Simulation summary

At the r2SCAN+rVV10//rev-vdW-DF2 level, solid Fe(C7H9O)(C5H5) (C7H9O has SMILES CC(O)c1cc[cH-]c1) (molecular crystal, space group I41cd, Z = 8 in the primitive cell) (remark: the same calculation in rev-vdW-DF2 missed its lab check on differences between like compounds) shows a static sublimation energy without vibrational contributions of 117.4 kJ mol⁻¹ and a ΔH<sub>sub</sub>(298 K) estimated as ΔE<sub>static</sub> − 2RT of 112.4 kJ mol⁻¹.

At the HSE06-D3(BJ)//r2SCAN+rVV10 level, the ligand transfer F* + HCOOH → HCOO* + HF, which hands HCOO to a top Al atom (originally bonded to 2 O and 2 F) on amorphous Al<sub>2</sub>O<sub>3</sub> with 7.2×10¹⁴ F atoms/cm² (simulation cell with a 1.11 nm² cross-section parallel to the surface) (remark: not checked against measurements; one patch of a glass that a learned potential made; the surface is metastable, as it has a lower form) shows a most strongly bound state energy found, relative to the isolated reactants of -1.20 eV.

At the HISS level, O-site Cl in amorphous In-Ga mixed oxide ([In]:[Ga] = 3:1) (in place of an O atom that was bonded to Ga at 1.89 and 1.98 Å and In at 2.15 and 2.45 Å, Fermi level at the bottom of the conduction band, with 1/2 Cl<sub>2</sub> and 1/2 O<sub>2</sub> as references) (remark: a learned potential made the glass; not checked against measurements; one site in one model; includes a lasting rearrangement of the glass) shows a defect formation energy, q = +1 of 2.32 eV.

According to binary-encounter-Bethe (BEB) theory on G0W0 levels//ωB97X-D3(BJ), gaseous MgCp(SMe) (name: (cyclopentadienyl)(methanethiolato)magnesium) (remark: this method missed its lab check) has a maximum total electron-impact ionization cross section of 22.2 Å².

At the RPBE//rev-vdW-DF2 level, the reaction Mo(N(CH3)2)4* → Mo(N(CH3)2)3* + N(CH3)2* on Si-terminated tetragonal MoSi2(112) precovered with 3.6 N(CH3)2 per nm² (1.65 nm² of surface per periodic cell) shows a transition-state energy relative to the gas-phase reactant of 3.47 eV.

According to transition-state theory on r2SCAN+rVV10, the etch step (*Si)SiCl3 + HCl(g) → *SiH + SiCl4(g) (HCl breaking the last Si-Si back bond; once the site has reacted with 2 HCl) on Si<sub>0.5</sub>Ge<sub>0.5</sub>(100)-2×1 with one Cl saturating the dangling bond of each dimer atom (reactant geometry at the Si center: r(Si-Cl) = 2.04, 2.04, 2.04 Å, r(Si-Si) = 2.38 Å, the 2.38 Å bond dissociates, in-plane cell area 1.22 nm²) (remark: this method missed its lab check on barriers; a higher saddle may lie on the way; a lower path may exist; includes the strain of a crowded layer; one random arrangement of the alloy) has a log10 reaction rate (s⁻¹ per free site, from gas, 1 Torr, 25 °C) of -25.7, a log10 reaction rate (s⁻¹ per free site, from gas, 1 Torr, 250 °C) of -13.4, a log10 reaction rate (s⁻¹ per free site, from gas, 1 Torr, 600 °C) of -6.7, a log10 of the rate constant in s⁻¹ for passage from the adsorbed state through the TS at 25 °C of -19.3 and a log10 of the rate constant in s⁻¹ for passage from the adsorbed state through the TS at 250 °C of -6.1.

According to optB88-vdW on rev-vdW-DF2 geometries, an ordered monolayer of the phosphonic acid C12H24F3O3P (R-PO(OH)2 → RPO3H* + ½ H2, R = 12,12,12-trifluorododecyl) on clean Ag(111) (remark: this kind of calculation missed its lab check) has a grafting density giving the lowest per-molecule energy (of 3.47, 3.97 and 4.63) of 3.97 molecules/nm².

At the LAK on r2SCAN geometries level, an O atom (bonded to 3 Ga; 3.44 Å from the defect) at an O vacancy (charge +2; the missing O was bonded to 3 Ga; nearest metals Ga at 1.9 Å, Ga at 2.4 Å, Ga at 2.7 Å, Ga at 3.0 Å and Ga at 3.2 Å) in amorphous Ga2O3 (remark: such values missed their lab check; a learned potential made the glass) shows a NQCC C_Q for ¹⁷O of 5.73 MHz.

According to B3LYP-D4/C-PCM, the aqueous oxidation of the Si-H bond of SiH-H on an edge of a ten-atom cage cut from silicon and capped with H, as on a (100) face (a cluster model of silicon) by ClO⁻ (with 3 extra water molecules treated explicitly, 1 mol L⁻¹ etchant, oxidation via a multistep mechanism) (remark: this method missed its lab check; only the oxidant's O transfer was searched, and its Cl transfer may be much faster) has a Gibbs energy change at 25 °C on going from the structure at the foot of the ωB97M-V barrier to the one at its top of 75.2 kJ mol⁻¹.

At the r2SCAN+rVV10 level, the reaction Si-Si + HBr → Si-Br + H-Si of one molecule with one Si-Si bond in non-crystalline SiOₓ of composition x = 1.75 (Si<sub>40</sub>O<sub>70</sub> cell) (at one 2.37 Å bond picked for a low transition state, with the attacked Si bonded to 3 O and 1 Si, and the leaving Si to 3 O and 1 Si at angles of 107°, 110° and 112° to the bond, with the molecule beside it, before it reacts) (remark: the glass is a bond-switching model) shows a net atomic charge on the attacked Si (Bader) of 2.46 e, a Bader effective charge of the departing Si atom of 2.44 e, a q<sub>Bader</sub>(Br of the molecule) of -0.23 e and a q<sub>Bader</sub>(transferred H) of 0.24 e.

According to r2SCAN molecular dynamics, the recoil ejection of SiI from the surface of H-passivated Si(111) (one H per top-layer Si) after substitution of I for H at 7.8 nm⁻² (SiI with 3 Si-Si bonds to the surface given 29.07 eV of translational energy straight out along the normal, its Si starting 2.45 Å under the highest atom, single run in a 1.15 nm² cell at 0 K) has an increase in potential energy at t = 64.35 fs of 6.52 eV, an increase in potential energy at t = 74.16 fs of 7.30 eV, an increase in potential energy at t = 121.66 fs of 8.79 eV and an increase in potential energy at t = 137.27 fs of 8.82 eV.

At the r2SCAN on HSE06 geometries level, a complex of La-site Si and an O vacancy in A-La<sub>2</sub>O<sub>3</sub> (charge +2, spin 1/2, on the O site with 6 La at a mean 2.73 Å, about Cs symmetry, nucleus: La with 7 O at 2.35 to 2.85 Å, 3.81 Å from the atom with the most spin, mean of 2 alike) shows a spin density integrated over the atom's Voronoi cell of 0.001 electrons.

At the DFT-HSE06 level, Ti-site Ca in cubic SrTiO<sub>3</sub> (chemical potentials referenced to the elemental phases) (remark: a hybrid suits this metal reservoir poorly; not checked against measurements) shows a defect formation energy at mid-gap of 4.87 eV, an equilibrium charge state for a mid-gap Fermi level of -2 e, a formation energy (charge 0, Fermi level at VBM) of 6.66 eV and a formation energy (charge -2, Fermi level at VBM) of 8.20 eV.

According to r2SCAN ΔSCF on r2SCAN+rVV10 geometries, a surface Ti atom (bonded to 5 N, and to C of the adsorbate; 0.1 Å below the adsorbate-free surface's top heavy atom; one of 4 alike) beside intact adsorbed CoCp(CO)2 on bare TiN(100) (coverage 0.86 per nm²) (remark: its lab check passed, but had no case like this; partly dissociated, with a bond stretched by over 18%) has a XPS chemical shift of Ti 2p3/2 from the substrate component of 0.18 eV, a Ti 2p3/2 initial-state shift vs. the substrate line of 0.27 eV and a final-state component of the Ti 2p3/2 CLS (referenced to the substrate line) of -0.09 eV.

According to HSE06 (partly with r2SCAN force constants) + T-matrix and Boltzmann transport, In-site Mn in bixbyite In<sub>2</sub>O<sub>3</sub> (C2 In site, charge state +2, 2 unpaired electrons, phonon scattering by free carriers neglected, 1e20 cm⁻³ defects) (remark: the same calculation in r2SCAN missed its lab check on dopants that give free carriers; the defect's scattering is probably a little low; leaves out scattering by the defect's spin or reorientation) has a mean defect-induced phonon scattering rate at 0.5 THz of 0.067 ns⁻¹, a mean defect-induced phonon scattering rate at 1 THz of 1.1 ns⁻¹, a mean defect-induced phonon scattering rate at 1.5 THz of 5.8 ns⁻¹, a mean defect-induced phonon scattering rate at 2 THz of 23 ns⁻¹, a mean defect-induced phonon scattering rate at 3 THz of 130 ns⁻¹ and a mean defect-induced phonon scattering rate at 4 THz of 110 ns⁻¹.

At the ωB97M-V//r2SCAN+rVV10 level, the reaction Hf(NMe2)* + F* + Ga(NMe2)3(g) → Hf(NMe2)2* + GaF(NMe2)2(g) at the added Hf atom (originally bonded to 6 F) on HfF4(100) with one added HfF4 unit (1.52 nm² cell) (remark: not checked against measurements) shows a ΔE of ligand uptake of 0.37 eV.

According to DD-r2SCAN, Zr-site La in zircon (ZrSiO<sub>4</sub>) (total spin moment of 2 μB in the +1 charge state and 1 μB in the 0 charge state) (remark: the carrier changes its orbital on the way; from an extrapolated curve; such barriers missed their lab check, and real ones can be far lower) has a classical hole capture barrier at charge 0 from the configuration coordinate diagram of 0.03 eV and a Marcus barrier height for hole trapping at the defect with charge 0 of 0.05 eV.

At the HISS level, a single oxygen vacancy near the interface between (100)-oriented orthorhombic HfO<sub>2</sub> and the amorphous SiO<sub>2</sub> beneath it (o-HfO<sub>2</sub>, 0.3 Å from interface 2, 2×Hf + 1×Si coordination) (remark: one site in one model; the same calculation in HSE06 missed its lab check) shows a position of the 0/-1 level above the valence-band top of orthorhombic HfO<sub>2</sub> of 5.91 eV and a position of the -1/-2 level above the valence-band top of orthorhombic HfO<sub>2</sub> of 6.33 eV.

According to TASK on r2SCAN+rVV10 geometries, a polar Pca2_1 ZrO<sub>2</sub>(111) slab between the (0001) faces of two ruthenium electrodes shorted together (8 cation monolayers, misfit taken up by straining the hcp Ru, atomically abrupt interfaces, no domain walls, polarization referred to the cubic fluorite structure) (remark: not checked against measurements) has an out-of-plane E-field in the film (negative if depolarizing) of 1.3 MV/cm.

According to HSE06 on r2SCAN+rVV10 geometries, rock salt AlN with Zn on 25% of the cation sites and Mo on 8.33% of the cation sites (stress-free, one quasi-random Al32Zn12Mo4N48 cell) (remark: not checked against measurements; an electronic state is unsure) has a valence band top measured from that of the wurtzite phase, using anion alignment of -0.64 eV and an E<sub>CBM</sub> − E<sub>CBM</sub>(wurtzite), aligned at the anions of 0.28 eV.

At the rev-vdW-DF2 level, H<sub>2</sub> adsorbed on the (211) face of rhodium with an existing adlayer of 2.2 acac/nm² (1.78 nm² cell, acac: acetylacetonate) (remark: a rough estimate, and no saddle) shows a penetration energy of the molecule through the preadsorbed layer vs. gas phase of 0.19 eV.

At the DFT-HSE06 level, a complex of Ga-site Ge and a F interstitial defect in GaN (charge +1, spin 1/2, about C1 symmetry, nucleus: N with 4 Ga at 1.94 to 1.97 Å, 2.74 Å from the atom with the most spin) (remark: this charge is never the stable one) shows a nitrogen-14 hyperfine interaction tensor eigenvalue closest to zero of 9.82 MHz, a ¹⁴N HFC principal value A<sub>ii</sub> (second largest in magnitude) of 9.94 MHz, a principal ¹⁴N hyperfine coupling constant of largest magnitude of 22.5 MHz and a core spin-polarisation contribution to the ¹⁴N Fermi contact term of -4.02 MHz.

At the DFT-r2SCAN level, an In atom (bonded to 5 O; 2.61 Å from the defect) at an O vacancy with one H 2.6 Å away (charge -1; as H on metal; the missing O was bonded to 3 In; the metals nearest to the vacant site are In at 1.7 Å, In at 1.8 Å, In at 2.3 Å, In at 3.1 Å and Ga at 3.4 Å) in amorphous In-Ga-Zn-O (In:Ga:Zn = 2:1:1) (remark: not checked against measurements; a learned potential made the glass; it may ionize in a larger cell; metals trap two of the electrons, and in HSE06 such forms are almost never as stable as charge +1; without the cell's charged background, about 0.2 eV higher per unit of positive charge; with the core hole its sign may differ) shows an In 1s XPS binding energy shift (initial-state approximation) referenced to the mean of all In sites in the defect-free film of 0.37 eV and an In 1s BE shift (initial state only, same atom, defective minus pristine) of -0.07 eV.

According to HSE06 (relaxed in HSE06), an interstitial O2 molecule in amorphous In-Ga-Zn oxide (In:Ga:Zn = 1:2:1) (mean over sites beside voids) (remark: a learned potential made the glass; not checked against measurements; it may sooner change its charge at most sites; a lower hop is often missed; one hop doesn't show how mobile it is; the sites that gave a value needn't be typical) has a lowest single-hop diffusion barrier for O<sub>2</sub> (q = 0) of 2.16 eV.